First-principles data

Crystal & Case & Theory & Remark & Energy of the transition state less that on the clean surface, both relative to the gas [eV] \\
\hline
dissociation of adsorbed HCOOH into HCOO* and H* on Ru(101̄5) bearing 1.2 2,4-dimethylpentadienyl per nm² & 1.69 nm² cell, dmpd: 2,4-dimethylpentadienyl & RPBE//rev-vdW-DF2 & the clean surface's cell may differ in width & -0.08 \\